Simulation summary

Task: estimate the RPBE-D3//r²SCAN+rVV10 result for SiMe3(NHSiMe3) adsorbed on bare GaN(10-10) (coverage 0.55 per nm², intact) (remark: not checked against measurements; at best metastable, as a reacted form is lower in r2SCAN+rVV10).
Answer: E_ads (negative for stable adsorption) -1.34 eV